amorphous SiO2 with a free OH density of 1.4 nm⁻², etch step (*O)3SiF + H2O(g) → (*O)2SiF(OH) + *OH (H2O breaking the Si-O back bond), at the Si atom initially bonded to one F (1.58 Å) and three O (1.63, 1.63, 1.65 Å), 1.65 Å bond cleaved, 1.45 nm² surface cell by rev-vdW-DF2//r2SCAN+rVV10 (remark: not checked against measurements; one patch of a glass that a learned potential made; one site of one small amorphous model; the surface is metastable, as it has a lower form) → adsorption energy before reaction (negative if bound) -0.78 eV, reaction energy (from the separated reactants to the product) -1.59 eV